Relaxed structures from a DFT study of the etch step (*O)3SiF + HF(g) + H2O(g) → (*O)2SiF2 + *OH + H2O(g) (HF breaking the Si-O back bond, with H2O as the proton's relay) on amorphous SiO2 with 1.4 free OH per nm²

They can include metastable forms, forms that only their symmetry keeps from distorting, and reference structures, such as a clean host or a free molecule. Many lattices were held, and may come from another functional. Learned potentials proposed many of the starting structures, and made any amorphous part.

A slab (2 F, 10 H, 58 O and 29 Si atoms), relaxed in r2SCAN+rVV10 with the first 34 atoms held:
99
Lattice="12.0481 0 0 -0.1842 12.0409 0 0 0 25" pbc="T T F"
H 6.495 8.504 6
H 1.397 2.37 6.221
H 5.891 4.253 6.189
H 11.44 11.547 6.235
O 0.269 11.591 6.618
O 0.771 2.226 6.933
O 8.161 3.645 7.092
H 10.633 4.226 7.212
Si 6.606 3.958 7.436
Si 6.571 8.685 7.449
Si 0.771 0.764 7.654
O 7.192 10.182 7.744
H 2.94 4.14 7.884
Si 9.444 3.98 8.027
O 5.941 2.668 8.148
O 7.549 7.546 8.092
O 5.076 8.57 8.086
O 2.237 0.405 8.21
O 6.488 5.182 8.481
O 9.145 0.083 8.704
O 11.695 0.874 8.784
O 9.067 5.368 8.81
O 3.884 10.753 8.875
O 9.703 2.679 8.951
Si 7.654 6.183 8.968
Si 7.948 10.878 9.001
Si 3.326 0.06 9.347
Si 10.2 1.178 9.301
Si 4.285 9.267 9.312
O 8.806 9.659 9.647
O 2.968 8.441 9.835
O 6.863 11.426 10.101
O 5.329 9.28 10.562
O 2.308 11.819 10.685
Si 3.06 4.282 9.36
O 3.139 5.877 9.517
O 4.478 1.135 9.642
Si 5.376 2.459 9.632
O 4.425 3.692 10.032
O 1.832 3.619 10.202
O 7.368 6.401 10.547
O 6.694 2.384 10.572
Si 2.873 7.03 10.59
O 10.393 1.06 10.877
O 1.402 6.764 11.223
Si 9.114 9.487 11.259
O 9.15 3.203 11.592
O 10.556 10.101 11.62
O 11.815 3.178 11.747
Si 1.383 3.316 11.741
O 4.087 7.113 11.67
Si 7.048 11.566 11.705
Si 7.725 2.475 11.784
O 9.003 7.963 11.776
Si 10.49 2.295 11.928
Si 7.704 7.006 12.013
Si 5.026 8.422 11.958
O 7.967 10.307 12.079
Si 1.993 0.281 12.154
O 8.15 0.874 12.157
O 2.062 1.92 12.243
O 0.272 11.892 12.436
O 6.436 7.89 12.517
O 5.736 11.869 12.604
O 1.762 4.622 12.667
Si 1.169 6.157 12.715
Si 11.271 10.753 12.931
O 4.25 9.374 12.997
O 6.992 3.057 13.062
O 7.996 5.883 13.136
O 11.696 6.096 13.284
O 2.759 11.617 13.26
O 10.345 1.62 13.357
O 1.875 7.313 13.641
O 0.132 9.57 13.576
O 10.068 11.313 13.911
Si 9.165 0.544 13.956
Si 3.537 10.407 14.019
Si 6.172 0.036 14.265
Si 1.122 8.574 14.39
O 7.578 11.665 14.371
Si 7.311 2.694 14.621
Si 8.202 5.668 14.749
O 6.089 1.583 14.87
O 8.648 1.821 14.943
Si 11.349 6.315 14.882
O 2.396 9.533 14.857
O 4.769 11.143 14.857
O 9.76 6.059 15.037
O 7.633 4.188 15.201
O 0.03 7.739 15.334
F 7.306 6.722 15.489
O 0.009 5.135 15.767
H 9.856 2.712 16.151
H 0.77 5.382 16.299
H 11.007 3.715 16.429
O 10.296 3.21 16.858
H 9.358 4.358 17.385
F 8.829 5.134 17.609

A slab (2 F, 10 H, 58 O and 29 Si atoms), relaxed in r2SCAN+rVV10 with the first 34 atoms held:
99
Lattice="12.0481 0 0 -0.1842 12.0409 0 0 0 25" pbc="T T F"
H 6.495 8.504 6
H 1.397 2.37 6.221
H 5.891 4.253 6.189
H 11.44 11.547 6.235
O 0.269 11.591 6.618
O 0.771 2.226 6.933
O 8.161 3.645 7.092
H 10.633 4.226 7.212
Si 6.606 3.958 7.436
Si 6.571 8.685 7.449
Si 0.771 0.764 7.654
O 7.192 10.182 7.744
H 2.94 4.14 7.884
Si 9.444 3.98 8.027
O 5.941 2.668 8.148
O 7.549 7.546 8.092
O 5.076 8.57 8.086
O 2.237 0.405 8.21
O 6.488 5.182 8.481
O 9.145 0.083 8.704
O 11.695 0.874 8.784
O 9.067 5.368 8.81
O 3.884 10.753 8.875
O 9.703 2.679 8.951
Si 7.654 6.183 8.968
Si 7.948 10.878 9.001
Si 3.326 0.06 9.347
Si 10.2 1.178 9.301
Si 4.285 9.267 9.312
O 8.806 9.659 9.647
O 2.968 8.441 9.835
O 6.863 11.426 10.101
O 5.329 9.28 10.562
O 2.308 11.819 10.685
Si 3.093 4.281 9.359
O 3.206 5.875 9.493
O 4.481 1.126 9.645
Si 5.389 2.438 9.625
O 4.446 3.671 10.045
O 1.852 3.648 10.208
O 6.751 2.3 10.493
O 7.376 6.389 10.556
Si 2.901 7.019 10.565
O 10.387 1.081 10.884
O 1.42 6.731 11.159
Si 9.098 9.454 11.262
O 9.133 3.214 11.605
O 10.542 10.085 11.608
Si 7.717 2.469 11.745
O 11.813 3.206 11.728
Si 1.383 3.337 11.736
O 4.091 7.108 11.667
Si 7.046 11.548 11.703
O 8.985 7.94 11.793
Si 10.491 2.324 11.929
Si 5.026 8.42 11.955
Si 1.974 0.29 12.143
Si 7.686 6.963 12.058
O 7.963 10.298 12.086
O 8.166 0.867 12.188
O 2.045 1.931 12.236
O 0.248 11.909 12.41
O 6.433 7.909 12.511
O 5.731 11.863 12.587
O 1.752 4.636 12.68
Si 1.173 6.182 12.664
O 6.848 3.029 12.936
Si 11.235 10.778 12.906
O 4.223 9.381 12.971
O 7.894 5.862 13.205
O 11.692 6.148 13.195
O 2.734 11.629 13.257
O 10.348 1.679 13.376
O 1.867 7.359 13.57
O 0.101 9.615 13.586
O 10.013 11.367 13.846
Si 9.104 0.605 13.883
Si 3.519 10.41 13.998
Si 6.135 0.043 14.247
Si 1.112 8.6 14.349
O 7.547 11.723 14.397
Si 7.134 2.751 14.514
O 5.981 1.593 14.814
O 8.542 1.945 14.825
O 9.663 6.353 14.819
Si 11.244 6.419 14.753
O 2.382 9.542 14.845
O 4.749 11.136 14.842
Si 8.071 5.768 14.917
O 7.332 4.226 15.099
F 7.051 6.907 15.333
O 0.046 7.737 15.291
O 11.771 5.136 15.676
H 9.498 2.91 15.789
H 0.608 5.187 16.048
H 10.72 3.982 16.126
O 9.895 3.529 16.476
H 9.217 4.344 16.642
F 8.499 5.478 16.642

A slab (2 F, 10 H, 58 O and 29 Si atoms), relaxed in r2SCAN+rVV10 with the first 34 atoms held:
99
Lattice="12.0481 0 0 -0.1842 12.0409 0 0 0 25" pbc="T T F"
H 6.495 8.504 6
H 1.397 2.37 6.221
H 5.891 4.253 6.189
H 11.44 11.547 6.235
O 0.269 11.591 6.618
O 0.771 2.226 6.933
O 8.161 3.645 7.092
H 10.633 4.226 7.212
Si 6.606 3.958 7.436
Si 6.571 8.685 7.449
Si 0.771 0.764 7.654
O 7.192 10.182 7.744
H 2.94 4.14 7.884
Si 9.444 3.98 8.027
O 5.941 2.668 8.148
O 7.549 7.546 8.092
O 5.076 8.57 8.086
O 2.237 0.405 8.21
O 6.488 5.182 8.481
O 9.145 0.083 8.704
O 11.695 0.874 8.784
O 9.067 5.368 8.81
O 3.884 10.753 8.875
O 9.703 2.679 8.951
Si 7.654 6.183 8.968
Si 7.948 10.878 9.001
Si 3.326 0.06 9.347
Si 10.2 1.178 9.301
Si 4.285 9.267 9.312
O 8.806 9.659 9.647
O 2.968 8.441 9.835
O 6.863 11.426 10.101
O 5.329 9.28 10.562
O 2.308 11.819 10.685
Si 2.928 4.264 9.359
O 2.934 5.865 9.495
O 4.483 1.153 9.654
Si 5.345 2.524 9.666
O 4.314 3.717 9.993
O 1.713 3.578 10.226
O 7.352 6.453 10.527
Si 2.856 7.023 10.589
O 6.516 2.669 10.799
O 10.343 1.037 10.88
Si 9.232 9.539 11.226
O 1.438 6.81 11.361
O 4.174 7.019 11.554
O 10.684 10.096 11.64
O 9.072 3.172 11.722
O 9.07 8.012 11.711
Si 7.081 11.539 11.681
Si 1.318 3.249 11.785
O 11.756 3.044 11.922
Si 7.745 7.113 11.939
Si 5.028 8.371 11.906
Si 10.373 2.202 12.008
Si 7.601 2.521 12.003
O 8.149 10.401 12.043
O 7.916 0.922 12.075
Si 2.074 0.249 12.193
O 2.09 1.891 12.266
O 6.471 7.952 12.502
O 5.783 11.478 12.632
O 0.375 11.834 12.558
O 1.739 4.565 12.689
Si 1.261 6.128 12.828
O 4.101 9.217 12.903
O 8.124 6 13.037
Si 11.411 10.643 12.997
O 2.901 11.591 13.268
O 10.185 1.385 13.369
O 7.156 2.959 13.491
O 11.829 6.115 13.511
O 0.294 9.405 13.499
O 2.046 7.218 13.772
Si 3.604 10.302 13.989
O 10.29 11.125 14.12
Si 9.297 0.274 14.226
O 7.726 11.341 14.349
Si 6.109 11.657 14.253
Si 1.303 8.535 14.431
Si 8.643 5.85 14.541
F 9.235 4.393 14.683
O 6.091 1.091 14.865
O 2.488 9.534 14.92
O 4.911 10.735 14.873
Si 7.271 2.223 14.977
Si 11.416 6.57 15.035
O 9.826 6.869 14.966
O 8.694 1.429 15.253
F 7.454 6.074 15.535
O 0.283 7.838 15.512
O 11.588 5.372 16.13
O 6.961 3.247 16.156
H 0.403 5.264 16.539
H 7.716 3.615 16.663
H 9.943 4.468 17.052
O 9.117 4.29 17.528
H 8.961 5.071 18.067

A slab (2 F, 10 H, 58 O and 29 Si atoms), relaxed in r2SCAN+rVV10 with the first 34 atoms held:
99
Lattice="12.0481 0 0 -0.1842 12.0409 0 0 0 25" pbc="T T F"
H 6.495 8.504 6
H 1.397 2.37 6.221
H 5.891 4.253 6.189
H 11.44 11.547 6.235
O 0.269 11.591 6.618
O 0.771 2.226 6.933
O 8.161 3.645 7.092
H 10.633 4.226 7.212
Si 6.606 3.958 7.436
Si 6.571 8.685 7.449
Si 0.771 0.764 7.654
O 7.192 10.182 7.744
H 2.94 4.14 7.884
Si 9.444 3.98 8.027
O 5.941 2.668 8.148
O 7.549 7.546 8.092
O 5.076 8.57 8.086
O 2.237 0.405 8.21
O 6.488 5.182 8.481
O 9.145 0.083 8.704
O 11.695 0.874 8.784
O 9.067 5.368 8.81
O 3.884 10.753 8.875
O 9.703 2.679 8.951
Si 7.654 6.183 8.968
Si 7.948 10.878 9.001
Si 3.326 0.06 9.347
Si 10.2 1.178 9.301
Si 4.285 9.267 9.312
O 8.806 9.659 9.647
O 2.968 8.441 9.835
O 6.863 11.426 10.101
O 5.329 9.28 10.562
O 2.308 11.819 10.685
Si 2.979 4.293 9.356
O 3.085 5.887 9.512
O 4.489 1.137 9.649
Si 5.339 2.503 9.632
O 4.336 3.695 10.009
O 1.745 3.653 10.211
O 6.597 2.633 10.641
O 7.397 6.399 10.556
Si 2.868 7.038 10.595
O 10.45 1.072 10.873
O 1.403 6.801 11.249
Si 9.112 9.528 11.275
O 9.168 3.245 11.542
O 4.094 7.118 11.666
O 10.531 10.165 11.709
Si 7.064 11.618 11.683
Si 7.734 2.516 11.754
Si 1.371 3.322 11.774
O 9.016 7.997 11.788
O 8.108 0.935 11.884
Si 10.46 2.299 11.922
O 11.809 3.16 11.862
Si 7.735 7.018 12.013
Si 5.043 8.421 11.956
O 7.957 10.34 12.087
Si 2.027 0.3 12.161
O 2.109 1.936 12.207
O 6.449 7.87 12.52
O 0.305 11.923 12.485
O 5.779 11.915 12.636
O 1.785 4.64 12.672
Si 1.201 6.174 12.732
O 4.302 9.387 13.008
Si 11.338 10.763 12.994
O 7.208 2.991 13.183
O 8.066 5.902 13.152
O 10.195 1.611 13.344
O 11.727 6.114 13.304
O 2.812 11.633 13.256
O 0.216 9.561 13.556
O 1.925 7.309 13.669
Si 3.592 10.43 14.024
O 10.239 11.325 14.115
Si 9.312 0.506 14.196
Si 6.238 0.071 14.272
O 7.675 11.715 14.315
Si 1.185 8.576 14.413
Si 7.507 2.645 14.738
Si 8.304 5.668 14.746
F 0.743 2.743 14.801
Si 11.436 6.322 14.913
O 2.458 9.549 14.869
O 4.838 11.17 14.863
O 6.237 1.577 14.972
O 9.826 6.114 15.124
O 8.798 1.735 15.246
O 7.861 4.16 15.278
H 0.545 4.424 15.314
O 0.065 7.774 15.35
H 0.029 2.567 15.468
F 7.354 6.643 15.538
O 0.133 5.176 15.784
H 10.169 2.495 16.149
O 11.054 2.663 16.525
H 11.105 3.616 16.698

A slab (2 F, 10 H, 58 O and 29 Si atoms), relaxed in r2SCAN+rVV10 with the first 34 atoms held:
99
Lattice="12.0481 0 0 -0.1842 12.0409 0 0 0 25" pbc="T T F"
H 6.495 8.504 6
H 1.397 2.37 6.221
H 5.891 4.253 6.189
H 11.44 11.547 6.235
O 0.269 11.591 6.618
O 0.771 2.226 6.933
O 8.161 3.645 7.092
H 10.633 4.226 7.212
Si 6.606 3.958 7.436
Si 6.571 8.685 7.449
Si 0.771 0.764 7.654
O 7.192 10.182 7.744
H 2.94 4.14 7.884
Si 9.444 3.98 8.027
O 5.941 2.668 8.148
O 7.549 7.546 8.092
O 5.076 8.57 8.086
O 2.237 0.405 8.21
O 6.488 5.182 8.481
O 9.145 0.083 8.704
O 11.695 0.874 8.784
O 9.067 5.368 8.81
O 3.884 10.753 8.875
O 9.703 2.679 8.951
Si 7.654 6.183 8.968
Si 7.948 10.878 9.001
Si 3.326 0.06 9.347
Si 10.2 1.178 9.301
Si 4.285 9.267 9.312
O 8.806 9.659 9.647
O 2.968 8.441 9.835
O 6.863 11.426 10.101
O 5.329 9.28 10.562
O 2.308 11.819 10.685
Si 2.972 4.295 9.356
O 3.066 5.888 9.526
O 4.49 1.139 9.648
Si 5.338 2.506 9.634
O 4.328 3.696 10.006
O 1.734 3.654 10.209
O 7.394 6.397 10.555
Si 2.863 7.044 10.606
O 6.589 2.654 10.651
O 10.462 1.077 10.87
O 1.406 6.81 11.285
Si 9.11 9.527 11.277
O 9.172 3.25 11.539
O 4.092 7.125 11.674
O 10.529 10.154 11.718
Si 7.068 11.622 11.681
Si 7.737 2.517 11.753
Si 1.369 3.32 11.769
O 9.014 7.994 11.787
O 8.115 0.939 11.851
Si 10.458 2.298 11.922
O 11.808 3.164 11.892
Si 7.734 7.015 12.011
Si 5.046 8.426 11.959
O 7.953 10.338 12.087
Si 2.024 0.297 12.165
O 2.1 1.937 12.214
O 0.304 11.899 12.436
O 6.449 7.867 12.522
O 5.791 11.931 12.642
O 1.783 4.63 12.685
Si 1.212 6.168 12.763
O 4.315 9.393 13.016
Si 11.347 10.762 12.994
O 7.232 2.972 13.196
O 8.065 5.898 13.15
O 2.826 11.634 13.243
O 10.193 1.6 13.337
O 11.744 6.114 13.358
O 0.228 9.548 13.542
O 1.942 7.294 13.711
Si 3.607 10.448 14.024
O 10.246 11.311 14.115
Si 9.335 0.5 14.213
Si 6.255 0.079 14.278
O 7.691 11.721 14.312
Si 1.21 8.597 14.412
Si 8.299 5.661 14.743
Si 7.542 2.633 14.753
Si 11.417 6.375 14.945
O 2.478 9.558 14.871
O 4.853 11.179 14.866
O 6.263 1.577 14.994
F 0.909 0.92 15.089
O 9.822 6.116 15.121
O 8.835 1.732 15.263
O 7.872 4.158 15.281
O 0.099 7.8 15.38
H 0.32 1.555 15.528
F 7.353 6.641 15.536
O 0.059 5.224 15.888
H 10.49 2.457 15.963
H 11.657 3.472 16.103
O 11.418 2.537 16.236
H 0.879 5.467 16.327

A slab (2 F, 10 H, 58 O and 29 Si atoms), relaxed in r2SCAN+rVV10 with the first 34 atoms held:
99
Lattice="12.0481 0 0 -0.1842 12.0409 0 0 0 25" pbc="T T F"
H 6.495 8.504 6
H 1.397 2.37 6.221
H 5.891 4.253 6.189
H 11.44 11.547 6.235
O 0.269 11.591 6.618
O 0.771 2.226 6.933
O 8.161 3.645 7.092
H 10.633 4.226 7.212
Si 6.606 3.958 7.436
Si 6.571 8.685 7.449
Si 0.771 0.764 7.654
O 7.192 10.182 7.744
H 2.94 4.14 7.884
Si 9.444 3.98 8.027
O 5.941 2.668 8.148
O 7.549 7.546 8.092
O 5.076 8.57 8.086
O 2.237 0.405 8.21
O 6.488 5.182 8.481
O 9.145 0.083 8.704
O 11.695 0.874 8.784
O 9.067 5.368 8.81
O 3.884 10.753 8.875
O 9.703 2.679 8.951
Si 7.654 6.183 8.968
Si 7.948 10.878 9.001
Si 3.326 0.06 9.347
Si 10.2 1.178 9.301
Si 4.285 9.267 9.312
O 8.806 9.659 9.647
O 2.968 8.441 9.835
O 6.863 11.426 10.101
O 5.329 9.28 10.562
O 2.308 11.819 10.685
Si 2.973 4.294 9.354
O 3.068 5.886 9.519
Si 5.336 2.508 9.632
O 4.487 1.14 9.652
O 4.33 3.698 10.007
O 1.74 3.634 10.199
O 6.588 2.654 10.647
O 7.396 6.4 10.555
Si 2.861 7.04 10.603
O 10.457 1.075 10.872
O 1.402 6.804 11.267
Si 9.112 9.531 11.278
O 9.171 3.253 11.532
Si 7.736 2.524 11.748
O 4.095 7.12 11.666
O 10.528 10.169 11.725
Si 7.068 11.625 11.681
Si 1.372 3.324 11.764
O 9.014 7.999 11.788
O 8.107 0.946 11.858
Si 10.456 2.302 11.919
O 11.811 3.155 11.879
Si 7.733 7.019 12.011
Si 5.043 8.421 11.956
O 7.958 10.345 12.089
Si 2.029 0.296 12.163
O 2.099 1.935 12.226
O 6.449 7.872 12.521
O 0.309 11.921 12.494
O 5.788 11.924 12.64
O 1.789 4.634 12.662
Si 1.202 6.169 12.752
O 4.307 9.392 13.008
Si 11.341 10.76 13.008
O 8.06 5.899 13.147
O 7.231 2.994 13.189
O 10.186 1.613 13.34
O 11.73 6.124 13.317
O 2.818 11.637 13.259
O 0.223 9.56 13.564
O 1.938 7.307 13.678
Si 3.598 10.431 14.028
O 10.257 11.337 14.139
Si 9.331 0.519 14.223
Si 6.249 0.075 14.274
O 7.691 11.732 14.315
Si 1.191 8.569 14.422
Si 7.523 2.644 14.742
Si 8.302 5.677 14.74
Si 11.437 6.308 14.93
O 2.463 9.552 14.872
O 4.846 11.175 14.863
O 6.249 1.582 14.976
O 9.812 6.131 15.128
O 8.818 1.749 15.27
O 7.851 4.168 15.293
O 0.073 7.772 15.358
F 7.34 6.641 15.533
O 0.149 5.109 15.67
H 0.028 4.907 16.621
H 9.54 2.649 16.868
H 8.847 3.886 17.422
O 9.509 3.223 17.652
H 10.807 3.903 17.977
F 11.636 4.397 18.137

A slab (2 F, 10 H, 58 O and 29 Si atoms), relaxed in r2SCAN+rVV10 with the first 34 atoms held:
99
Lattice="12.0481 0 0 -0.1842 12.0409 0 0 0 25" pbc="T T F"
H 6.495 8.504 6
H 1.397 2.37 6.221
H 5.891 4.253 6.189
H 11.44 11.547 6.235
O 0.269 11.591 6.618
O 0.771 2.226 6.933
O 8.161 3.645 7.092
H 10.633 4.226 7.212
Si 6.606 3.958 7.436
Si 6.571 8.685 7.449
Si 0.771 0.764 7.654
O 7.192 10.182 7.744
H 2.94 4.14 7.884
Si 9.444 3.98 8.027
O 5.941 2.668 8.148
O 7.549 7.546 8.092
O 5.076 8.57 8.086
O 2.237 0.405 8.21
O 6.488 5.182 8.481
O 9.145 0.083 8.704
O 11.695 0.874 8.784
O 9.067 5.368 8.81
O 3.884 10.753 8.875
O 9.703 2.679 8.951
Si 7.654 6.183 8.968
Si 7.948 10.878 9.001
Si 3.326 0.06 9.347
Si 10.2 1.178 9.301
Si 4.285 9.267 9.312
O 8.806 9.659 9.647
O 2.968 8.441 9.835
O 6.863 11.426 10.101
O 5.329 9.28 10.562
O 2.308 11.819 10.685
Si 3.11 4.307 9.329
O 3.144 5.901 9.496
Si 5.385 2.48 9.634
O 4.472 1.154 9.663
O 4.464 3.738 10.016
O 1.906 3.603 10.136
O 6.71 2.514 10.547
O 7.358 6.395 10.55
Si 2.866 7.031 10.583
O 10.432 1.136 10.896
O 1.39 6.769 11.213
Si 9.09 9.467 11.256
O 11.789 3.391 11.382
Si 1.34 3.343 11.627
O 10.538 10.072 11.591
O 9.152 3.23 11.705
O 4.072 7.11 11.674
Si 7.089 11.574 11.7
Si 7.744 2.431 11.761
O 8.982 7.945 11.797
Si 10.582 2.431 11.877
O 8.133 0.87 11.967
Si 7.684 6.984 12.019
Si 5.012 8.42 11.955
Si 1.944 0.284 12.13
O 7.966 10.286 12.098
O 1.922 1.923 12.188
O 0.256 11.819 12.405
O 6.411 7.859 12.536
O 1.738 4.6 12.625
Si 1.152 6.13 12.688
O 5.825 11.763 12.711
Si 11.249 10.71 12.897
O 4.207 9.373 12.979
O 6.973 2.913 13.08
O 7.997 5.837 13.136
O 2.724 11.638 13.248
O 10.961 1.918 13.326
O 11.682 6.056 13.284
O 0.086 9.498 13.525
O 1.848 7.265 13.651
O 10.077 11.273 13.9
Si 3.462 10.396 13.995
H 10.971 2.329 14.228
Si 1.082 8.542 14.36
Si 5.967 11.891 14.361
Si 7.475 2.443 14.544
O 8.788 1.487 14.712
Si 8.278 5.468 14.694
O 7.43 11.225 14.71
O 2.331 9.516 14.83
Si 8.911 11.917 14.831
Si 11.366 6.286 14.878
O 4.654 11.087 14.907
O 6.247 1.398 14.957
O 7.947 3.911 15.147
O 9.79 5.955 15.078
O -0.006 7.728 15.328
F 7.314 6.34 15.586
O 11.126 2.655 15.809
O 0.068 5.169 15.818
H 11.484 3.547 15.972
H 10.247 2.634 16.2
H 0.93 5.407 16.171
F 9.414 11.697 16.311
